{"compound": "Ta3SCl7", "space_group": "Cm, no. 8", "method": "r²SCAN+rVV10 shifted to the HSE06 gap", "long-wavelength index of refraction": 2.48, "high-frequency dielectric constant ε∞": 6.13, "index of refraction n for 589 nm light": 1.85, "static electronic birefringence": 0.437, "birefringence at a wavelength of 589 nm": 0.551, "E_onset (direct absorption, α = 1/μm) [eV]": 1.74}